Pd4Ni2Ge2Si in Amm2, (010) surface, 10.9 Å film
functional: PBEsol
surface formation energy: 1.8 J m⁻²

Cd2In2O5 in R3m, (11-20) surface, 7.1 Å film
functional: LDA
remark: doubtful: it includes the strain energy of another functional's geometry
surface formation energy: 1.0 J m⁻²

tetragonal Al₄Ru₅Cr (101) in No. 123, 11.6 Å thick
functional: AM05
remark: doubtful: it includes the strain energy of another functional's geometry
surface formation energy: 3.2 J m⁻²

tetragonal GaCaBa (101) in No. 129, 17.2 Å thick
functional: vdW-DF3-opt2
remark: doubtful: it includes the strain energy of another functional's geometry
surface formation energy: 0.6 J m⁻²

tetragonal Cu₂Pt₃W (101) in No. 123, 5.4 Å thick
functional: LDA
remark: doubtful: it includes the strain energy of another functional's geometry
surface formation energy: 2.7 J m⁻²

trigonal Al₂Ni₃PdHf₂ (112̄0) in No. 156, 6.1 Å thick
functional: r²SCAN+rVV10
surface formation energy: 2.4 J m⁻²

BaPdP in P-6m2, (11-20) surface, 4.2 Å film
functional: r²SCAN
surface formation energy: 0.8 J m⁻²

tetragonal Zn₂PdTa (110) in No. 123, 10.1 Å thick
functional: SevenNet-0 (machine-learned potential)
surface formation energy: 1.6 J m⁻²

tetragonal Ga₃ZnCo₄ (110) in No. 123, 6.0 Å thick
functional: PET-OMat-S (machine-learned potential)
surface formation energy: 1.5 J m⁻²

rhombohedral Y₃Se₂ (101̄1) in No. 167, 14.2 Å thick
functional: HSE06
remark: doubtful: it includes the strain energy of another functional's geometry
surface formation energy: 0.8 J m⁻²

monoclinic AuSc₄Se₃ (010) in No. 13, 7.7 Å thick
functional: PBEsol
surface formation energy: 1.3 J m⁻²

orthorhombic AlInAsSb (110) in No. 31, 3.7 Å thick
functional: PBEsol
surface formation energy: 0.5 J m⁻²